BaPt4O8 (R-3m) was studied in SevenNet-l3i5 (machine-learned potential), where its elastic tensor component C44 equals 17.66 GPa, its ν_VRH equals 0.278, its aggregate compressional wave velocity V_P equals 3.630 km s⁻¹, its speed of sound (shear waves, polycrystal) equals 2.013 km s⁻¹ and its elastic-constant Debye temperature T_D equals 262.0 K.